First-principles data

Task: estimate the r2SCAN result for Cu2ZnCr8TiS16 (space group P-4m2).
Answer: magnetic moment 0.86 μB/atom

Task: estimate the r2SCAN result for GaScSiO5 (space group P4mm, tetragonal).
Answer: magnetic moment 0.00 μB/atom

Q: What does r2SCAN+U give for copper(I) gallium oxide (space group P-6m2, hexagonal)?
A: The magnetic moment is 0.00 μB/atom.

Task: estimate the r2SCAN+rVV10 result for HfSbSiSe6 (space group C2/m, monoclinic).
Answer: magnetic moment 0.00 μB/atom

Task: estimate the HSE06 result for magnesium technetium oxide (MgTcO3) (space group R3c, rhombohedral).
Answer: magnetic moment 0.00 μB/atom

Task: estimate the r2SCAN+rVV10 result for zirconium dicarbonate (space group C2/c, monoclinic).
Answer: magnetic moment 0.00 μB/atom

Task: estimate the r2SCAN+U result for MnMoO4 (space group Cc).
Answer: magnetic moment 0.00 μB/atom

Q: What does r2SCAN+rVV10 give for NbAsS5 (space group R3m, rhombohedral)?
A: The magnetic moment is 0.00 μB/atom.